formula; symmetry; case; method; remark; result
CH3CH2OH(ads) → CH3CHOH(ads) + H(ads) on Ru(0001) at a CH2CHCHCH2 precoverage of 2.0 nm⁻²; -; supercell area of 1.02 nm²; harmonic transition-state theory on RPBE//rev-vdW-DF2; any barrier to entering the layer is left out; base-10 logarithm of the reaction probability per incident gas molecule at 300 °C, if not blocked by the layer -13.7
monoclinic ZrO2; P21/c; Se on O's site, on the O site with 3 Zr neighbours at a mean 2.09 Å, net spin 1 μB at charge +1 and 0 μB at charge 0; r2SCAN; "it has rearranged away from the named sites; one charge is never the lowest (negative U); such values missed their lab check"; PL band width W(0 K) for electron capture by the +1 state 0.52 eV